Simulation summary

Q: What does PBEsol ΔSCF on r2SCAN geometries give for a F–La defect pair (F_O–La_Hf) in ordered Hf0.5Zr0.5O2 [Pc] (polar orthorhombic phase, Hf and Zr in alternate (001) planes, charge 0, on the O site with 2 Hf at 2.04 to 2.13 Å and 1 Zr at 2.17 Å, atom: Hf with 6 O at 2.08 to 2.23 Å and 1 F at 2.10 Å, 2.1 Å from the defect) (remark: such values missed their lab check, which had only other elements; the frozen core may make Hf's shifts 10 to 20% too large)?
A: The ΔBE(Hf 4f) vs. defect-free bulk is 0.27 eV.

Task: estimate the HSE06 ΔSCF result for a Hf atom (bonded to 6 O at 1.94 to 2.54 Å and 1 H at 2.10 Å; bonded to the added H; 1.3 Å into the orthorhombic Hf0.5Zr0.5O2 from the interface) at an O vacancy with added H (charge -1; 0.3 Å into the amorphous SiO2 from the interface) in a stack of orthorhombic Hf0.5Zr0.5O2(100) film on an amorphous SiO2 substrate (remark: atoms' shifts narrowly missed their lab check; one small model of the interface; the alloy is an ordered stand-in; atoms move off their sites; the frozen core made Hf's shifts 21% too large in test molecules).
Answer: Hf 4f chemical shift relative to the same atom in the absence of the defect -0.65 eV

Q: What does HSE06 ΔSCF on r2SCAN geometries give for a vacancy–H defect pair (Vac_O–H_i) in zircon-type HfSiO4 (charge -1, atom: Hf with 1 H at 1.92 Å and 7 O at 2.15 to 2.53 Å, 1.8 Å from the defect) (remark: such values missed their lab check, which had only other elements; the frozen core may make Hf's shifts 10 to 20% too large)?
A: The ΔBE(Hf 4f) vs. defect-free bulk is -1.19 eV.